Crystal, Space group, Method, Remark, Highest optical phonon frequency at Γ [cm^-1]
Al5N2PAs2, #160, PBE, without LO-TO splitting, 673